Computed values

1. calcium yttrium sulfide CaY$_{3}$S$_{4}$ (Pmmm): r2SCAN daylight transmittance of a 10 nm film 79 %, width of the hyperbolic frequency range 0.23 eV, avg. Im ε$_{inter}$ for λ from 800 to 2500 nm 16